First-principles data

Nb-Mo compound NbMo [R-3m, no. 166] by AM05 (remark: doubtful: it includes the strain energy of another functional's geometry) => energy relative to the Imm2 structure 382.8 meV/atom
tin sulfide (SnS) [P63/mmc, no. 194] by DFT-LDA (remark: doubtful: it includes the strain energy of another functional's geometry) => energy relative to the Imm2 structure 48.20 meV/atom
titanium platinum oxide (TiPtO4) [Cmmm, no. 65] by DFT-LDA (remark: doubtful: it includes the strain energy of another functional's geometry) => energy relative to the Imm2 structure -11.39 meV/atom
indium selenide (In3Se) [R-3m, no. 166] by r²SCAN+SOC (remark: doubtful: it includes the strain energy of another functional's geometry) => energy relative to the Imm2 structure -29.16 meV/atom
copper vanadium selenide (Cu3VSe4) [P-43m, no. 215], P-43m starting geometry by DFT (PBEsol) => energy relative to the Imm2 structure -137.4 meV/atom
La-Zn-Ga compound LaZnGa [Ima2, no. 46] by rev-vdW-DF2 (remark: doubtful: it includes the strain energy of another functional's geometry) => energy relative to the Imm2 structure 5.30 meV/atom